bare Ru(0001) surface, reaction HfCp(NMe2)3 → C11H22HfN3* + H* (by C-H scission; HfCp(NMe2)3 = (cyclopentadienyl)tris(dimethylamido)hafnium) at a full inhibitor layer of butanal (bound by butanal → C4H7O* + ½ H2; 3.8 per nm²), 1.57 nm² cell, gas at 10 Pa by transition-state theory on r2SCAN+rVV10 (remark: not checked against measurements; an unconfirmed saddle; with estimated vibrations) -> Arrhenius activation energy of the reaction from the adsorbed state (250 °C) 0.95 eV, log10 of the prefactor of the reaction from the adsorbed state in s⁻¹ (250 °C) 8.4, log10 of the rate constant of the reaction from the adsorbed state in s⁻¹ (250 °C) -0.8, log10 of the reaction probability per collision (250 °C) -13.6
SiH3F adsorbed on Ni-terminated δ-Ni2Si(100) (axes b < a < c) by detailed balance with unit sticking on optB88-vdW//rev-vdW-DF2 (remark: the same calculation in rev-vdW-DF2 missed its lab check on binding energies) -> log10 of the desorption rate constant in s⁻¹ (200 °C) -0.8, log10 of the desorption rate constant in s⁻¹ (300 °C) 2.1, log10 of the desorption rate constant in s⁻¹ (400 °C) 4.2